Simulation summary

vdW-DF3-opt2 run on tin triphosphide (SnP3) (Pmm2, no. 25), cell parameters taken from SnAs3 finished: density of states within about 0.2 eV of the Fermi level = 0.538 states/eV per atom
r2SCAN+D4 run on As4SiS8 (F-43m), at 2 GPa finished: lowest optical phonon at the zone centre (negative if imaginary) = 54.56 cm⁻¹, mean electronic relative permittivity = 10.46, long-wavelength refractive index (mean over directions) = 3.233, birefringence (extraordinary less ordinary index) = 0.000
r2SCAN+D3(BJ) run on CGa4Cl6O (R3m, no. 160) (remark: without LO-TO splitting) finished: highest zone-center phonon = 2198 cm⁻¹
HSE06 run on CaZn2In (Fm-3m, no. 225) (remark: doubtful) finished: mean Fermi velocity = 10.13 10⁵ m/s